Q: What does r2SCAN+rVV10 give for AgTlS in Pnma?
A: The net magnetization is 0.00 μ_B/atom.

Task: estimate the r2SCAN+rVV10 result for PdSrN in P4/mmm.
Answer: net magnetization 0.00 μ_B/atom

Q: What does a learned potential, quasi-harmonic to first order, on a structure that the potential relaxed and DFT didn't give for pyrite-type OsTe2?
A: The orientationally averaged coefficient of linear thermal expansion α at 300 K from a machine-learned interatomic potential is 6.1 ppm/K, the average coefficient of linear thermal expansion between 300 and 1000 K from a machine-learned interatomic potential is 6.4 ppm/K, the average Grüneisen parameter at 300 K from a machine-learning potential is 1.50, the thermal pressure coefficient at 300 K from a machine-learning potential is 2.69 MPa/K, the a-axis CTE at 300 K (MLIP) is 6.1 ppm/K and the coefficient of thermal expansion in the b direction at 300 K calculated with a machine learning interatomic potential is 6.1 ppm/K.

Q: What does DFT (r2SCAN) give for Be2Mg2As3 in R-3m?
A: The net magnetization is 0.00 μ_B/atom.